Calculated properties

When a neutral Te vacancy defect in tetragonal Ba$_2$SeTe (P4/mmm) (32 atoms per supercell, pure elements as reference) is calculated with r2SCAN, the defect formation energy is 4.53 eV. When orthorhombic Ga$_2$BN$_2$P (Imm2) is calculated with SevenNet-0 (machine-learned potential), the volume is 11.8 Å³/atom. We ran PBEsol on a Mg-on-Zn substitution in tetragonal CrRu$_2$Zn (P4/mmm) (25% Mg-doped) and found that its lattice constant a is 2.885 Å, its lattice constant c is 6.225 Å, its mean distance from the doped site to its 14 nearest neighbours is 2.777 Å and its change in volume per atom is 1.247 %. We ran HSE06 on a (010) film of W5Ag (about 14 Å thick ({100} on the underlying cubic axes)) and found that its calculated band gap is 0.00 eV.